Pm-3m TiRu(110) on F-43m AlP(110) by r2SCAN+rVV10 -> minimum interfacial distance 2.42 Å, interface dipole -0.0859 eV
film of cubic ScS (100) on tetragonal Ga2AsP (001) [zincblende (100)] by r2SCAN+rVV10 -> minimum interfacial distance 2.65 Å, interface dipole -1.79 eV
film of hexagonal Ti (0001) on hexagonal BaAl2O4 (0001) by r2SCAN+rVV10 -> minimum interfacial distance 1.99 Å, interface dipole 1.85 eV
film of hexagonal MoP (0001) on cubic Na2O (111), lattice match 2 by r2SCAN+rVV10 -> minimum interfacial distance 2.84 Å, interface dipole 2.50 eV
film of tetragonal FePt (100) on orthorhombic GdGaO3 (100), lattice match 3 by r2SCAN+rVV10 -> minimum interfacial distance 2.01 Å, interface dipole -0.260 eV
film of cubic InTe (100) on orthorhombic Pd3S (001), lattice match 2 by r2SCAN+rVV10 -> minimum interfacial distance 2.60 Å, V_CPD 0.221 eV
film of hexagonal La (0001) on cubic SrO (100) by r2SCAN+rVV10 -> minimum interfacial distance 2.57 Å, interface dipole 2.98 eV
film of hexagonal Ti5Si3 (0001) on cubic GaP (111)B by r2SCAN+rVV10 -> minimum interfacial distance 2.39 Å, interface dipole -2.52 eV